Simulation summary

Formula & System & Theory & Average phonon broadening relative to mode frequency at 400 K from the BTE with the r2SCAN functional [%] & Wigner coherence term as a fraction of the total lattice thermal conductivity at 400 K (r2SCAN, Boltzmann transport) [%] \\
\hline
hexagonal GdInO3 & temperature: 400 & Boltzmann equation in r²SCAN & 2.70 & 6.60 \\